When Cd7S5Se2 (R3m) is calculated with PET-MAD-S 1.6+D3(BJ) (machine-learned potential), the volume is 25.9 Å^3/atom.
We ran optB88-vdW on PtPdGe2 (Pmc21) and found that its calculated band-gap energy is 0.00 eV.